DFT results

| crystal | space group | theory | alloy formation enthalpy from the Cc parent compounds Cd<sub>3</sub>SSe<sub>2</sub> and Hg<sub>3</sub>SSe<sub>2</sub> [meV per atom] |
|---|---|---|---|
| CdHg<sub>5</sub>S<sub>2</sub>Se<sub>4</sub> | P1, no. 1 | HSE06 | -2.482 |